Simulation summary

[PBEsol on HSE06 bands + SOC] zincblende ZnSe, +4.5% uniaxial strain along [110]: electron mobility (directional average, 300 K) = 701.5 cm²/(V s), electron mobility along the stress direction at 300 K = 706.7 cm²/(V s), mean transverse electron mobility (⊥ to the loading axis, 300 K) = 698.9 cm²/(V s), isotropically averaged hole mobility (T = 300 K) = 88.84 cm²/(V s), hole mobility along the stress direction at 300 K = 55.39 cm²/(V s), mean transverse hole mobility μ_h (⊥ loading axis, T = 300 K) = 105.6 cm²/(V s) [measured: ZnSe (F-43m): electron mobility = 530 cm²/(V s) (300 K, undoped), hole mobility = 28 cm²/(V s) (300 K, undoped)]
[PBEsol on HSE06 bands + SOC] GeSi₅ (I4̄m2), -1.6% uniaxial strain along [001] (remark: doubtful): electron mobility (directional average, 300 K) = 2000 cm²/(V s), electron mobility along the stress direction at 300 K = 391.6 cm²/(V s), mean transverse electron mobility (⊥ to the loading axis, 300 K) = 2804 cm²/(V s), isotropically averaged hole mobility (T = 300 K) = 3968 cm²/(V s), hole mobility along the stress direction at 300 K = 3967 cm²/(V s), mean transverse hole mobility μ_h (⊥ loading axis, T = 300 K) = 3969 cm²/(V s)
[PBEsol on HSE06 bands + SOC] AlBN₂ (P3m1), at 4 GPa: electron mobility (directional average, 300 K) = 150.5 cm²/(V s), basal-plane electron mobility at 300 K = 107.7 cm²/(V s), c-axis electron mobility at 300 K = 236.0 cm²/(V s)
[PBEsol on HSE06 bands + SOC] Al₃NAs₂ (I4̄m2): electron mobility (directional average, 300 K) = 1415 cm²/(V s), basal-plane electron mobility at 300 K = 1174 cm²/(V s), c-axis electron mobility at 300 K = 1898 cm²/(V s), electron mobility along the stress direction at 300 K = 1174 cm²/(V s), mean transverse electron mobility (⊥ to the loading axis, 300 K) = 1536 cm²/(V s), isotropically averaged hole mobility (T = 300 K) = 231.6 cm²/(V s)
[PBEsol on HSE06 bands + SOC] BaZrN₂ (P4/nmm): electron mobility (directional average, 300 K) = 82.16 cm²/(V s), basal-plane electron mobility at 300 K = 123.2 cm²/(V s), c-axis electron mobility at 300 K = 0.111 cm²/(V s), isotropically averaged hole mobility (T = 300 K) = 45.90 cm²/(V s), basal-plane hole mobility at 300 K = 62.31 cm²/(V s), hole mobility along the c axis at 300 K = 13.09 cm²/(V s)
[PBEsol on HSE06 bands + SOC] 1T-HfS₂ (P3̄m1), +1% biaxial strain in the (0001) plane: electron mobility (directional average, 300 K) = 23.49 cm²/(V s), average in-plane electron mobility at 300 K (strain plane) = 30.99 cm²/(V s), out-of-plane electron mobility at 300 K under in-plane strain = 8.484 cm²/(V s), isotropically averaged hole mobility (T = 300 K) = 20.63 cm²/(V s), mean μ_p within the strained plane at T = 300 K = 8.667 cm²/(V s), out-of-plane hole mobility at 300 K (normal to the strain plane) = 44.56 cm²/(V s)
[PBEsol on HSE06 bands + SOC] wurtzite BeS (remark: doubtful): electron mobility (directional average, 300 K) = 604.8 cm²/(V s), basal-plane electron mobility at 300 K = 489.1 cm²/(V s), c-axis electron mobility at 300 K = 836.1 cm²/(V s)
[PBEsol on HSE06 bands + SOC] SrAl₂C₂ (P3̄m1): electron mobility (directional average, 300 K) = 182.5 cm²/(V s), basal-plane electron mobility at 300 K = 226.1 cm²/(V s), c-axis electron mobility at 300 K = 95.44 cm²/(V s), average in-plane electron mobility at 300 K (strain plane) = 226.1 cm²/(V s), out-of-plane electron mobility at 300 K under in-plane strain = 95.44 cm²/(V s), isotropically averaged hole mobility (T = 300 K) = 58.38 cm²/(V s)